First-principles data

1. In2Al2N3P [Pmm2]: AM05 N(E) within ~0.2 eV of E_F 0.077 states/eV per atom
2. YCuHfS4 [Imma]: DFT-PBEsol formation energy -1.5 eV atom⁻¹
3. chalcopyrite ZnGeSb2 [I-42d], -1.5% biaxial strain in the (001) plane: DFT (LDA) (remark: doubtful: the gap is so narrow that the bands may be crossed or inverted) computed E_g 0.1 eV
4. ordered Sr0.8Ba0.2S [I4/mmm]: DFT-HSE06 softest optical mode frequency at q = 0 (negative if unstable) 48.14 1/cm
5. Cu4TiS4 [I-42m]: DFT-r2SCAN volume 17 Å3/atom
6. Zn2SCl2 [P-3m1]: HSE06+D3 (remark: without LO-TO splitting) highest-frequency Γ mode without LO–TO splitting 296 1/cm
7. KInO2 [R3m]: DFT-r2SCAN volume 15 Å3/atom
8. ordered Hg0.5Zn0.5Se0.5S0.5 [Cc]: DSH computed E_g 1.5 eV
9. WTi2VC4 [R3m]: DFT-PBEsol N(E) within ~0.2 eV of E_F 0.416 states/eV per atom, VRH shear modulus G 210.9 GPa, aggregate Young's modulus Y (VRH) 515.8 GPa, elastic stiffness coefficient c11 588.0 GPa, elastic stiffness coefficient c12 152.5 GPa, elastic stiffness coefficient c13 191.7 GPa
10. ordered BaPdSi1.5Ge1.5 [C2]: vdW-DF2 volume 24 Å3/atom
11. BaWS4 [I4_1/amd]: DFT-PBEsol computed E_g 1.4 eV
12. Cd2ZnS3 [Cmc2_1]: vdW-DF2 (remark: doubtful: it includes the strain energy of another functional's geometry) formation energy -0.8 eV atom⁻¹
13. Au2ZnSiTe4 [I-4]: DFT-PBEsol elastic stiffness coefficient c44 27.78 GPa, Poisson's ratio (Hill) 0.340, polycrystalline longitudinal sound velocity 3.426 km/s, shear sound speed (polycrystalline) 1.685 km/s, θ_D^el 184.3 K
14. TiSnO4 [I-4m2], +1.5% biaxial strain in the (001) plane: M08-HX computed lowest direct band-gap energy E_dir 7.654 eV
15. SnSiTe3 [P-31m]: DFT-HSE06 (remark: doubtful: it includes the strain energy of another functional's geometry) formation energy -0.2 eV atom⁻¹
16. SrInGaSnO6 [R3]: MACE-MPA-0 (machine-learned potential) elastic stiffness coefficient c44 42.97 GPa, Poisson's ratio (Hill) 0.329, polycrystalline longitudinal sound velocity 5.549 km/s, shear sound speed (polycrystalline) 2.803 km/s, θ_D^el 396.6 K